{"compound": "nickel disilicide (NiSi2)", "system": "B-steps, running along a close-packed direction with triangular microfacets, on the (111) surface, fluorite structure, unreconstructed, full Si-Ni-Si trilayer termination, stoichiometric single-layer step on vicinal (331), terrace width 7.7 Å, most stable edge in PBEsol at midpoint chemical potentials, lowest-coordinated edge atom 6-fold Ni", "method": "PBEsol", "step relaxation energy per period (unrelaxed minus relaxed) [meV]": 132, "excess broken bonds over the flat terrace per repeat unit of the step edge (bond length ≤ 2.80 Å)": 1.33, "periodicity L along the step direction [angstrom]": 3.81, "step height h [angstrom]": 3.11}
{"compound": "cubic ruthenium monoaluminide (RuAl)", "space_group": "Pm-3m, No. 221", "system": "[001]-oriented step edge on the (110) face, single-height step on vicinal (210) with 6.3 Å wide terraces, no reconstruction, PBEsol lowest-energy edge at midpoint chemical potentials, minimum coordination number 8 at Al, 0.5 extra Al atoms per repeat unit with respect to the bulk and terraces", "method": "PBEsol", "step relaxation energy per period (unrelaxed minus relaxed) [meV]": 156, "excess broken bonds over the flat terrace per repeat unit of the step edge (bond length ≤ 3.09 Å)": 2, "periodicity L along the step direction [angstrom]": 2.98, "step height h [angstrom]": 2.11}
{"compound": "hexagonal elemental ruthenium (Ru)", "space_group": "P63/mmc, No. 194", "system": "ledge along [1-210] characteristic of vicinal planes tilted towards (10-10) from the (10-11) face, single-height step modelled by the stepped (40-43) surface without reconstruction, terraces 18.2 Å across ending in two closely spaced planes, edge termination ranked second in stability by PBEsol, whose most undercoordinated atom is 6-coordinate Ru", "method": "PBEsol", "step relaxation energy per period (unrelaxed minus relaxed) [meV]": 79, "excess broken bonds over the flat terrace per repeat unit of the step edge (bond length ≤ 3.15 Å)": 2.62, "periodicity L along the step direction [angstrom]": 2.69, "step height h [angstrom]": 2.04}